{"formula": "Na3As", "sg": "Pm-3m, #221", "xc": "WC", "remark": "doubtful: the gap is so narrow that the bands may be inverted", "electron effective mass m* [m_e]": 0.15}
{"formula": "Ga5N3O3", "sg": "Pmm2, #25", "xc": "HSE", "electron effective mass m* [m_e]": 0.26}
{"formula": "ScSeF", "sg": "C2/m, #12", "xc": "LDA", "remark": "doubtful", "electron effective mass m* [m_e]": 2.22}
{"formula": "PGaSO6", "sg": "P312", "xc": "r2SCAN+D3(BJ)", "electron effective mass m* [m_e]": 0.54}
{"formula": "BaBiAsO6", "sg": "P312", "xc": "GGA-PBEsol", "electron effective mass m* [m_e]": 0.47}
{"formula": "CdZrGeO5", "sg": "C2/c", "xc": "GGA-PBEsol", "electron effective mass m* [m_e]": 0.43}
{"formula": "Ge4I3Br5", "sg": "Cm", "xc": "TM", "electron effective mass m* [m_e]": 0.37}
{"formula": "CuAu2PS4", "sg": "I-4, #82", "xc": "LDA", "electron effective mass m* [m_e]": 0.12}
{"formula": "InNaCs2Br3Cl3", "sg": "Fmm2, #42", "xc": "GGA-PBEsol", "electron effective mass m* [m_e]": 0.36}
{"formula": "Pb5S4Te", "sg": "C2/m", "xc": "r²SCAN", "remark": "doubtful", "electron effective mass m* [m_e]": 0.17}
{"formula": "ordered HfS0.5Se1.5", "sg": "P-1, #2", "xc": "r²SCAN", "remark": "doubtful", "electron effective mass m* [m_e]": 0.43}
{"formula": "MoZn3O6", "sg": "R3, #146", "xc": "HSE", "electron effective mass m* [m_e]": 0.97}